Computed values

tetragonal Al₂BiP (I4̄2d, tetragonal); an optimally tuned hybrid (PBE-based, with a spin-orbit correction); calculated excess of the least direct gap over the band gap, by the optimally tuned hybrid 0.00 eV
trigonal Tl₄As₂O₇ (P3̄m1, trigonal); r²SCAN+rVV10; volume 17.5 Å³/atom
cubic Y₃InO₆ (Ia3̄, cubic); TASK; calculated excess of the least direct gap over the band gap in TASK 0.07 eV
Na2SnF6 (P42/mnm); r²SCAN0; electronic permittivity 1.82; lowest optical vibration at Γ 39 cm⁻¹; highest vibration at Γ, with the longitudinal shift 629 cm⁻¹